Computed values

LAK gives ordered Si₀.₅Sn₀.₅(001) surface (Pnnm) (10.6 Å slab, dangling bonds saturated with H) (remark: doubtful: it includes the strain energy of another functional's geometry) a surface energy γ relative to the bulk crystal and gas-phase H₂ of 0.211 J/m^2.